{"compound": "ZnY4Si3", "space_group": "Pmm2", "system": "interstitial Mg atom", "method": "r2SCAN meta-GGA", "Mg-induced change in net cell magnetic moment (one atom added) [Bohr magnetons]": -0.19}